Computed values

Within rev-vdW-DF2//r²SCAN+rVV10, the reaction [C4H10O3Si]* + Ru(tmm)(CO)3 → [C4H10O3Si]Ru(tmm)(CO)2* + CO (Ru(tmm)(CO)3 = tricarbonyl(trimethylenemethane)ruthenium) at a full inhibitor layer of butyltrihydroxysilane (bound by Si(nBu)(OH)3 → SiC4H11O3* + ½ H2; 5.4 per nm²), less one molecule per cell, on bare Cu(111) (1.48 nm² cell) (remark: not checked against measurements; a lower path may exist; from a constrained structure, not a true saddle; the reference layer relaxed to a lower form) is found to have a ΔE_TS (vs. separated reactants) of 3.80 eV and an energy barrier with respect to the adsorbed state of 4.12 eV. Within rev-vdW-DF2//r²SCAN+rVV10, the reaction MoF6 → MoF4* + F* + F* at a full inhibitor layer of butanal (bound by butanal → C4H7O* + ½ H2; 5.9 per nm²) on bare molybdenum(110) (1.54 nm² cell) (remark: not checked against measurements; the inhibitors move aside, over an unknown barrier; the top may be a constrained point on the way into the layer) is found to have a ΔE_TS (vs. separated reactants) of 0.65 eV. Within r²SCAN+rVV10, the reaction Hf(NMe2)4 → C8H23HfN4* + H* (by C-H scission; Hf(NMe2)4 = tetrakis(dimethylamido)hafnium) at a full inhibitor layer of benzenethiol (bound by PhSH → C6H5S* + ½ H2; 1.9 per nm²), less one molecule per cell, on bare Ru(0001) (1.57 nm² cell) (remark: not checked against measurements) is found to have a ΔE_TS (vs. separated reactants) of -2.41 eV, an energy barrier with respect to the adsorbed state of 0.45 eV, a ΔE‡ shift of the TS level by the inhibitor (inhibited − uninhibited, best site on each) of 1.16 eV and a reaction energy with the products still adsorbed, referenced to the separated reactants of -3.13 eV. Within optB88-vdW//r²SCAN+rVV10, the reaction Ru(EtCp)2 → C14H17Ru* + H* (by C-H scission, on the surface's metal atoms; Ru(EtCp)2 = bis(ethylcyclopentadienyl)ruthenium) at a full inhibitor layer of 1-octanethiol (bound by OctSH → C8H17S* + ½ H2; 5.6 per nm²), less one molecule per cell, on bare TiN(100) (1.78 nm² cell) (remark: not checked against measurements; from a constrained structure, not a true saddle; the reference layer relaxed to a lower form) is found to have a ΔE_TS (vs. separated reactants) of 2.37 eV, an energy barrier with respect to the adsorbed state of 3.16 eV and a ΔE‡ shift of the TS level by the inhibitor (inhibited − uninhibited, best site on each) of 2.16 eV. Within rev-vdW-DF2//r²SCAN+rVV10, the reaction Ru(tmm)(CO)3 → Ru(tmm)(CO)2* + CO* (Ru(tmm)(CO)3 = tricarbonyl(trimethylenemethane)ruthenium) at a full inhibitor layer of butanethiol (bound by BuSH → C4H9S* + ½ H2; 6.1 per nm²) on bare tungsten(110) (1.48 nm² cell) (remark: not checked against measurements; the inhibitors move aside, over an unknown barrier; the top may be a constrained point on the way into the layer) is found to have a ΔE_TS (vs. separated reactants) of 5.97 eV and a ΔE‡ shift of the TS level by the inhibitor (inhibited − uninhibited, best site on each) of 10.89 eV. Within r²SCAN+rVV10, the reaction MoCl5 → MoCl4* + Cl* at a full inhibitor layer of acetic acid (bound by AcOH + OH* → C2H3O2* + H2O; 4.1 per nm²) on amorphous MoO3 with an OH density of 4.1 nm⁻², as a model of native Mo oxide (1.46 nm² cell) (remark: not checked against measurements; a structure isn't fully relaxed; from a constrained structure, not a true saddle; may be too low, as electrons probably enter the slab's coarsely sampled conduction band; one patch of a glass that a learned potential made; the reference layer relaxed to a lower form; the top may be a constrained point on the way into the layer) is found to have a ΔE_TS (vs. separated reactants) of -0.66 eV and a ΔE‡ shift of the TS level by the inhibitor (inhibited − uninhibited, best site on each) of 0.12 eV. The reaction O-[C10H23Si]* + MoO2Cl2 → O-MoOCl2(O[C10H23Si])* at a full inhibitor layer of (dimethylamino)dimethyl(octyl)silane (bound by SiMe2(nOct)(NMe2) + H* → SiC10H23* + C2H7N; 2.8 per nm²), less one molecule per cell, on amorphous SiO2 with 4.1 OH/nm² (1.45 nm² cell) was studied in r²SCAN+rVV10 (remark: not checked against measurements; one patch of a glass that a learned potential made; the reference layer relaxed to a lower form; the slab has a lower form), where its ΔE_TS (vs. separated reactants) equals 1.09 eV, its energy barrier with respect to the adsorbed state equals 1.71 eV and its reaction energy with the products still adsorbed, referenced to the separated reactants equals -0.37 eV. Within rev-vdW-DF2//r²SCAN+rVV10, the reaction MoOCl4 → MoOCl3* + Cl* on amorphous HfO2 with 6.7 OH/nm² (1.19 nm² cell) (remark: r2SCAN+rVV10 missed its lab check on barriers; a lower path may exist; a proton moves first, over the path's highest saddle; one patch of a glass that a learned potential made; other bonds change too) is found to have a transition-state energy (relative to the separated reactants, after a proton's move) of -1.41 eV. Within rev-vdW-DF2//r²SCAN+rVV10, the reaction N-H* + HfCp(NMe2)3 → N-Hf(C5H5)(NMe2)2* + HNMe2 (HfCp(NMe2)3 = (cyclopentadienyl)tris(dimethylamido)hafnium) at a full inhibitor layer of octylphosphonic acid (bound by OctPO3H2 + NH2* → PC8H18O3* + NH3; 4.3 per nm²), less one molecule per cell, on amorphous Si3N4, surface groups: 4.3 NH2/nm² + 4.3 NH/nm² (1.16 nm² cell) (remark: not checked against measurements; from a constrained structure, not a true saddle; its edge-sharing tetrahedra may be unusually reactive; one patch of a glass that a learned potential made; the reference layer relaxed to a lower form; the slab has a lower form) is found to have a ΔE_TS (vs. separated reactants) of 6.10 eV, an energy barrier with respect to the adsorbed state of 6.73 eV and a ΔE‡ shift of the TS level by the inhibitor (inhibited − uninhibited, best site on each) of 6.41 eV. The reaction Hf(NMe2)4 → Hf(NMe2)3* + NMe2* (Hf(NMe2)4 = tetrakis(dimethylamido)hafnium) at a full inhibitor layer of butylphosphonic acid (bound by BuPO3H2 → PC4H10O3* + ½ H2; 5.4 per nm²) on bare Co(0001) (1.47 nm² cell) was studied in optB88-vdW//r²SCAN+rVV10 (remark: not checked against measurements; a surface atom is drawn up, over an unknown barrier; the top may be a constrained point on the way into the layer), where its ΔE_TS (vs. separated reactants) equals 4.22 eV. The reaction Si-H* + Hf(NEtMe)4 → Si-NEtMe* + HfH(NEtMe)3 (Hf(NEtMe)4 = tetrakis(ethylmethylamido)hafnium) on Si(110) slab with one H adsorbed on each Si atom of the top layer (1.25 nm² cell) was studied in optB88-vdW//r²SCAN+rVV10 (remark: r2SCAN+rVV10 missed its lab check on barriers; from a constrained structure, not a true saddle), where its ΔE_TS (vs. separated reactants) equals 0.47 eV. The reaction [C8H17O3P]H* + MoO2Cl2 → [C8H17O3P]MoO2Cl* + HCl at a full inhibitor layer of octylphosphonic acid (bound by OctPO3H2 → OctPO3H2*; 4.5 per nm²), less one molecule per cell, on amorphous Al2O3 with 7.2 OH per nm² (1.11 nm² cell) was studied in HSE06-D3(BJ)//r²SCAN+rVV10 (remark: not checked against measurements; from a constrained structure, not a true saddle; one patch of a glass that a learned potential made; the products lie above the transition state; the reference layer relaxed to a lower form; the slab has a lower form), where its ΔE_TS (vs. separated reactants) equals -0.29 eV.